Calculated properties

GeSi₈C [No. 160] was studied in SCAN (remark: doubtful: it includes the strain energy of another functional's geometry), where its ΔE_f equals 0.20 eV per atom.
PtAu₈ [No. 139] was studied in hybrid DFT (HSE06), where its ΔE_f equals 0.00 eV per atom.
Experiment gives Mn3Si (Fm-3m) a formation enthalpy of -114 kJ/mol (298 K). D03 Mn₃Si was studied in DFT (PBEsol) (remark: doubtful), where its ΔE_f equals -0.39 eV per atom.
Within DFT (PBEsol), AgCo₄ [No. 87] is found to have a ΔE_f of 0.27 eV per atom.
Within DFT (PBEsol), NiGe₂SeTe₂ [No. 139] (remark: not the ground state; doubtful) is found to have a lowest q = 0 optical phonon frequency ν_opt (minus sign if imaginary) of -93.31 1/cm.
Within vdW-DF-cx, HfTa₃N₄ [No. 12] is found to have a D(E) averaged from about 0.2 eV below to about 0.2 eV above E_F of 0.310 states/eV per atom.
Within TM, Sc₃TeS₂ [No. 164] (biaxial ε_∥ = -1.5%, (0001) plane) is found to have a D(E) averaged from about 0.4 eV below to about 0.4 eV above E_F of 0.562 states/eV per atom.
Within PET-OMat-S (machine-learned potential), K₂LiMnH₆ [No. 164] is found to have an incompressibility of 15 GPa.
LiZn₂SbSe₄ [No. 121] was studied in r2SCANh, where its theoretical E_g equals 1.45 eV.
Within DFT (r2SCAN), NbMoCu₂Al₄ [No. 5] is found to have a density of 6.036 g/cm3, a ⟨d_NN⟩ of 2.571 Å, a unit-cell edge length a of 5.194 Å, a length of lattice vector b of 15.59 Å, a length of lattice vector c of 8.643 Å and an angle between the a and c axes of the conventional cell of 90.01 degrees.
Within hybrid DFT (HSE06), Cd₂SeTe [No. 156] (+3% shear deformation between [0001] and [112̄0]) is found to have a ⟨d_NN⟩ of 2.707 Å, a minimum first-shell distance around Te of 2.796 Å and a maximum first-shell bond length around tellurium of 2.846 Å.
Within DFT (PBEsol), YLuIn₂Al₄ [No. 123] is found to have a V/N of 20.0 Å³/atom.